Simulation summary

Li₂TeBr₆ in P-31m by r²SCAN+D3(BJ) → enthalpy of formation -1.2 eV per atom
Au₂NiSn in P4/mmm by GGA-PBEsol → enthalpy of formation 0.0 eV per atom
In₂Al₄P₅Bi in P3m1 by r²SCAN → enthalpy of formation -0.4 eV per atom
MoIrGe in F-43m by vdW-DF3-opt2 → enthalpy of formation -0.1 eV per atom
BaCuZn₂ in R-3m by PET-OMAD-S (machine-learned potential) → enthalpy of formation -0.1 eV per atom
ordered GaAs₀.₄Sb₀.₆ in R3m by HSE (remark: doubtful: it includes the strain energy of another functional's geometry) → enthalpy of formation -0.3 eV per atom
SrMg2O3 in Immm by r²SCAN → enthalpy of formation -3.0 eV per atom
Sc2MoAl3 in R-3m by r²SCAN-L → enthalpy of formation -0.5 eV per atom
InGaPAs in Pmn2₁ by r²SCAN → enthalpy of formation -0.4 eV per atom
Ga₃SiCN₃ in Pm by r²SCAN+D4 (remark: doubtful: it includes the strain energy of another functional's geometry) → enthalpy of formation -0.7 eV per atom
BaAuSi₂P₃ in P2₁/m by HSE → enthalpy of formation -0.5 eV per atom
Zr₃PbO₈ in P-43m by r²SCAN → enthalpy of formation -3.0 eV per atom
PbSe2 in Pnnm by HSE → enthalpy of formation -0.3 eV per atom
ZrInSb₂ in Amm2 by LDA (remark: doubtful: it includes the strain energy of another functional's geometry) → enthalpy of formation -0.4 eV per atom
ordered Sn₁.₅Si₁.₅N₄ in R-3m by RPA@r²SCAN → enthalpy of formation -0.4 eV per atom
Cs₃RbNa₂Sb₂ in P3m1 by PET-OMAD-S (machine-learned potential) → enthalpy of formation -0.4 eV per atom
Cd2ZnS2Te in P3m1 by HSE → enthalpy of formation -0.7 eV per atom
RhNiHg₂ in P4/mmm by MACE-MPA-0 (machine-learned potential) (remark: doubtful: it relaxed to a cell whose proportions differ from the given one's by over 8%) → enthalpy of formation 0.2 eV per atom
La₂AuSi₃ in P-6m2 by r²SCAN → enthalpy of formation -0.8 eV per atom
Mg₅HgO₆ in P4/mmm by MACE-MPA-0 (machine-learned potential) → enthalpy of formation -2.3 eV per atom
Zr₃Te in P4/mmm by r²SCAN → enthalpy of formation 0.2 eV per atom
Ni₆TaSb in Cmmm by r²SCAN → enthalpy of formation -0.2 eV per atom
ordered Ga₀.₈In₀.₂As in I-4m2 by r²SCAN → enthalpy of formation -0.4 eV per atom
Mo₂PtNi in P4/mmm by rMS-RPBEl → enthalpy of formation -0.2 eV per atom